Simulation summary

When the (100) face of AlCu5 (C2/m) (12.7 Å thin film) is calculated with DFT (PBE), the electron work function is 4.89 eV.
When the (100) face of In4AgNi (I422) (6.8 Å thin film) is calculated with DFT (PBE), the electron work function is 4.09 eV.
When the (001) surface of rock-salt YAs (Fm-3m) (17.5 Å film) is calculated with DFT (PBE), the electron work function is 4.07 eV.
We ran DFT (PBEsol) on the (110) face of CsCl-type SiRu (6.2 Å thin film) and found that its electron work function is 4.98 eV.
We ran DFT (r2SCAN) on the (10-10) surface of ThRh2 (P63/mmc) (12.1 Å film) and found that its electron work function is 3.31 eV.
We ran DFT (PBEsol) on a 2D form of Mo2SeTe3 (remark: doubtful) and found that its electron work function is 4.52 eV.
We ran DFT (PBE) on the (010) face of TiSi (Cmmm) (10.5 Å thin film) and found that its electron work function is 3.65 eV.
When the (001) face of Ti3CN2 (Immm) (9.0 Å thin film) is calculated with DFT (PBEsol), the electron work function is 3.09 eV.